Computed values

formula; symmetry; functional; formation energy per atom [eV atom⁻¹]
Ge3 La5; P63/mcm, #193; r2SCAN+rVV10; -0.82